DFT results

VPt3S3Se5 (space group Cm, monoclinic), two-dimensional crystal, number of layers: 1 by r2SCAN+D3(BJ) -> formation energy -0.44 eV/atom
MgAg2TiS4 (space group I-4) by DFT-r2SCAN -> formation energy -1.01 eV/atom
Pt5Cu7 (space group P3m1, trigonal) by OFR2 (remark: doubtful: it includes the strain energy of another functional's geometry) -> formation energy -0.09 eV/atom
ordered Mg0.75Zn0.25Se (space group P-43m, cubic) by PET-OMat-S (machine-learned potential) -> formation energy -1.11 eV/atom
AlSb (space group Cm, monoclinic) by DFT-HSE06 (remark: doubtful: it includes the strain energy of another functional's geometry) -> formation energy 0.13 eV/atom [lab value: AlSb (F-43m): formation enthalpy -50.2 kJ/mol]
Ta2Nb2CN3 (space group P-3m1, trigonal) by r2SCAN+SOC -> formation energy -0.97 eV/atom
YNiAl4Ge2 (space group R-3m, rhombohedral) by DFT-HSE06 (remark: doubtful: it includes the strain energy of another functional's geometry) -> formation energy -0.57 eV/atom
Y4Ga3Au (space group Cm, monoclinic) by PET-OMAD-S (machine-learned potential) -> formation energy -0.72 eV/atom